Simulation summary

hexagonal Ru2Pt in P-6m2, hexagonal / LDA / density of states N(E) averaged over approximately E_F ± 0.2 eV: 1.039 states/eV per atom
cubic Cu6In2N in Fm-3m, cubic / PBEsol / formation energy per atom: 0.20 eV atom⁻¹
MgZn4Te3Se2 in P1 / HSE06 / calculated electronic band gap: 2.34 eV
Hf2VAu in P4/mmm / RPA@r²SCAN / formation energy per atom: -0.21 eV atom⁻¹
monoclinic W2Se2STe in Cm, monoclinic / r²SCAN+rVV10 / theoretical density: 8.882 g/cm^3 / mean nearest-neighbour distance: 2.520 Å / lattice constant a: 27.39 Å / length of lattice vector b: 3.320 Å / unit cell dimension c: 5.732 Å / β (conventional cell): 100.5 deg
tetragonal BeHgS2 in P-4m2, tetragonal / PBEsol / formation energy per atom: -0.58 eV atom⁻¹
tetragonal V2AuCu in P4/mmm, tetragonal / MACE-MPA-0 (machine-learned potential) / VRH shear modulus G: 65.66 GPa / Young's modulus (Voigt–Reuss–Hill average): 172.9 GPa / stiffness matrix element C11: 274.2 GPa / stiffness matrix element C12: 88.23 GPa / stiffness matrix element C13: 121.9 GPa / stiffness matrix element C33: 205.2 GPa
monoclinic AgCdI3 in C2/m, monoclinic / r2SCAN / m_e*: 0.25 mₑ
hexagonal Mo4ZnGeC2 in P-6m2, hexagonal / TM / density of states N(E) averaged over approximately E_F ± 0.2 eV: 0.488 states/eV per atom
MgZn4S5 in I-4m2 / LDA / hole effective mass (harmonic mean over directions): 0.427 mₑ
La2PtCuGe2 in P-6m2 / PBEsol / ρ(300 K): 107.7 micro-ohm cm
cubic MgTi3N in Pm-3m, cubic / mBEEF / volume per atom: 14.4 Å³/atom
monoclinic K2AcScSe4 in P2/m, monoclinic / PBEsol / static ε_r: 17.8
trigonal SrRuIrSe6 in P312, trigonal / PBEsol+DMFT / largest persistent d-electron local moment in the paramagnet: 0.129 μB / largest instantaneous d-shell magnetic moment: 1.419 μB / mass enhancement factor: 1.061
orthorhombic MgZn3O4 in Cmmm, orthorhombic, -1.6% [100] uniaxial strain / rigid-ion Morse (force field) / volume per atom: 9.1 Å³/atom
trigonal MgIr2Sn2 in P-3m1, trigonal, biaxially strained by +1.5% in the (11-20) plane, cell otherwise fixed / HISS+SOC / calculated electronic band gap: 0.00 eV